Calculated properties

Calculations on non-polar orthorhombic (Pbcn) HfO2 with Fe on 12.5% of the cation sites and compensating vacancies on 3.12% of the O sites (stress-free, one quasi-random Hf28Fe4O62 cell) with DFT (r2SCAN) (remark: not checked against measurements) yield a shortest axis of the pseudocubic unit cell of 4.891 Å, an intermediate-length cell edge in the pseudocubic setting of 5.202 Å and a longest edge of the pseudocubic cell of 5.686 Å.

Calculations on an O vacancy with added H near the interface of amorphous Al2O3 on β-Ga2O3(-201) (1.1 Å into the β-Ga2O3 from interface 1) with hybrid DFT (HSE06) (remark: one site in one model; the passivant doesn't stay bonded at the defect; its depth differs with its charge; this method missed its lab check) yield a defect transition energy (+3/+1) measured upward from the top of the β-Ga2O3 valence band of 2.34 eV.